First-principles data

Within r²SCAN, Cu3TeS3F (R3m) (remark: without LO-TO splitting) is found to have a highest phonon wavenumber at q = 0 (without LO–TO splitting) of 359 cm⁻¹. Within r2SCAN+rVV10, salesite (CuIO<sub>4</sub>H) (remark: without LO-TO splitting) is found to have a highest phonon wavenumber at q = 0 (without LO–TO splitting) of 3382 cm⁻¹. Within r2SCAN+U, tetragonal VMnMgF<sub>6</sub> (P4<sub>2</sub>nm, #102) (remark: without LO-TO splitting) is found to have a highest phonon wavenumber at q = 0 (without LO–TO splitting) of 535 cm⁻¹. LiTiO(PO4) (Pnma) was studied in r²SCAN (remark: without LO-TO splitting), where its highest phonon wavenumber at q = 0 (without LO–TO splitting) equals 1142 cm⁻¹. Within r²SCAN, V3B2 (P4/mbm) (remark: without LO-TO splitting) is found to have a highest phonon wavenumber at q = 0 (without LO–TO splitting) of 770 cm⁻¹. Within r2SCAN+U, FeP3O9 (Cc) (remark: without LO-TO splitting) is found to have a highest phonon wavenumber at q = 0 (without LO–TO splitting) of 1328 cm⁻¹. Within r2SCAN+U, triclinic V<sub>3</sub>RbCs<sub>2</sub>F<sub>12</sub> (P-1, #2) (remark: without LO-TO splitting) is found to have a highest phonon wavenumber at q = 0 (without LO–TO splitting) of 584 cm⁻¹. Within r²SCAN, monoclinic KBPO<sub>4</sub>F (Cc, #9) (remark: without LO-TO splitting) is found to have a highest phonon wavenumber at q = 0 (without LO–TO splitting) of 1292 cm⁻¹. triclinic Ag<sub>6</sub>CaF<sub>12</sub> (P1, #1) was studied in r²SCAN (remark: without LO-TO splitting), where its highest phonon wavenumber at q = 0 (without LO–TO splitting) equals 472 cm⁻¹. cubic Al<sub>3</sub>LuPb<sub>2</sub>O<sub>8</sub> (Pn-3m, #224) was studied in r²SCAN (remark: has imaginary modes; without LO-TO splitting), where its highest phonon wavenumber at q = 0 (without LO–TO splitting) equals 1014 cm⁻¹. TlSn2Br5 (I4/mcm) was studied in r2SCAN+rVV10 (remark: without LO-TO splitting), where its highest phonon wavenumber at q = 0 (without LO–TO splitting) equals 175 cm⁻¹. P-phase MoCu<sub>2</sub>S<sub>4</sub> was studied in r2SCAN+rVV10 (remark: without LO-TO splitting), where its highest phonon wavenumber at q = 0 (without LO–TO splitting) equals 458 cm⁻¹. monoclinic C<sub>2</sub>H<sub>12</sub>ClNNa<sub>2</sub>O<sub>8</sub>P<sub>2</sub> (P2<sub>1</sub>/m, #11) was studied in r2SCAN+rVV10 (remark: without LO-TO splitting), where its highest phonon wavenumber at q = 0 (without LO–TO splitting) equals 3690 cm⁻¹. Within r2SCAN+rVV10, tetragonal SnGa<sub>4</sub>Sb<sub>2</sub>Se (I-42m, #121) (remark: without LO-TO splitting) is found to have a highest phonon wavenumber at q = 0 (without LO–TO splitting) of 237 cm⁻¹. Within r²SCAN, cubic Ir<sub>7</sub>Si (Fm-3m, #225) (remark: has imaginary modes; without LO-TO splitting) is found to have a highest phonon wavenumber at q = 0 (without LO–TO splitting) of 225 cm⁻¹. Within r²SCAN, post-perovskite RhCaO<sub>3</sub> (remark: without LO-TO splitting) is found to have a highest phonon wavenumber at q = 0 (without LO–TO splitting) of 606 cm⁻¹. Within r2SCAN+rVV10, K4CdBr6 (R-3c) (remark: without LO-TO splitting) is found to have a highest phonon wavenumber at q = 0 (without LO–TO splitting) of 169 cm⁻¹. Within r²SCAN, Ba2IrF8 (C2/m) (remark: has imaginary modes; without LO-TO splitting) is found to have a highest phonon wavenumber at q = 0 (without LO–TO splitting) of 631 cm⁻¹. Within r²SCAN, Y2Ti2O7 (Cmc21) (remark: without LO-TO splitting) is found to have a highest phonon wavenumber at q = 0 (without LO–TO splitting) of 888 cm⁻¹. Within r²SCAN, orthorhombic Sc<sub>2</sub>BiSbO<sub>8</sub> (Cmmm, #65) (remark: without LO-TO splitting) is found to have a highest phonon wavenumber at q = 0 (without LO–TO splitting) of 739 cm⁻¹. Within r²SCAN, triclinic RbSbBrF<sub>3</sub> (P-1, #2) (remark: without LO-TO splitting) is found to have a highest phonon wavenumber at q = 0 (without LO–TO splitting) of 550 cm⁻¹. Within r2SCAN+U, triclinic Mn<sub>2</sub>CoSr<sub>4</sub>O<sub>9</sub> (P1, #1) (remark: without LO-TO splitting) is found to have a highest phonon wavenumber at q = 0 (without LO–TO splitting) of 711 cm⁻¹. monoclinic In<sub>2</sub>MnSe<sub>2</sub>S<sub>2</sub> (C2, #5) was studied in r2SCAN+rVV10 (remark: without LO-TO splitting), where its highest phonon wavenumber at q = 0 (without LO–TO splitting) equals 311 cm⁻¹. Within r2SCAN+U, trigonal Nb<sub>2</sub>TiBa<sub>3</sub>O<sub>9</sub> (P-3m1, #164) (remark: without LO-TO splitting) is found to have a highest phonon wavenumber at q = 0 (without LO–TO splitting) of 636 cm⁻¹.